Calculated properties

Formula  Space group  Method  Energy offset between the first and second valence bands [eV]
NaSn3SbTe5  R3m, #160  r²SCAN+rVV10  0.38
CdAl4P4Se  R3m  r2SCAN  0.00
barium hafnium telluride (Ba2HfTe4)  P2_1/m, #11  r²SCAN+rVV10  0.04
L-LiTa3O8  -  r2SCAN  0.00
Na10O3Cl4  I4/mmm, #139  r2SCAN  0.00
langasite-type La3Ga5GeO14  -  r2SCAN  0.00
barium cadmium fluoride (Ba2CdF6)  Immm, #71  r2SCAN  0.02
lithium lanthanum titanium oxide (Li2La2Ti3O10)  I4/mmm, #139  r2SCAN  0.00
Cs3Cd2GeBr9  P-3m1, #164  r²SCAN+rVV10  1.15
ReO3F  P2/c, #13  r²SCAN+rVV10  0.00
Cs2LiAl3F12  R-3m  r2SCAN  0.00
rubidium thallium gallium fluoride (Rb2TlGa3F12)  R-3m, #166  r2SCAN  1.78
Ca3BCNCl2  Pnma, #62  r2SCAN  0.00
rubidium lead rhodium fluoride (RbPbRhF6)  Imma, #74  r2SCAN  0.10
C10H15LiO2S  P-1, #2  r²SCAN+rVV10  0.00
calcium tin iodide (Ca3SnI8)  R-3m, #166  r²SCAN+rVV10  0.79
K3LaEr2Se6  C2/m  r²SCAN+rVV10  0.00
Sr2OSe  P4/nmm, #129  r²SCAN+rVV10  0.05
LaSi2P6  Cmc21  r2SCAN  0.16
Nd(SH)2Cl  P2_1/m, #11  r2SCAN  0.30
Tl6Si2O7  P-3, #147  r2SCAN  0.37
Tl3I2Cl  C2/c  r²SCAN+rVV10  0.00
PbGa2Sb2O7  R32, #155  r2SCAN  0.88
rubidium gold bromide (Rb5AuBr4)  I4/mmm, #139  r²SCAN+rVV10  0.93
lanthanum yttrium oxide (LaY3O6)  Ia-3, #206  r2SCAN  0.00
strontium calcium tin sulfide (Sr2CaSnS4)  P2/m, #10  r²SCAN+rVV10  1.42
Ag5(BF4)F4  I-4  r2SCAN  0.12
Na4Mg3H10  I4/mmm  r2SCAN  0.11
FrCu3SeS  P3m1, #156  r²SCAN+rVV10  0.00
Ca5PoSe4  I4/m  r²SCAN+rVV10  0.00
CaSbO2Cl  Cmcm, #63  r2SCAN  0.59
cadmium beryllium selenide (CdBeSe2)  Pmn2_1, #31  r2SCAN  0.35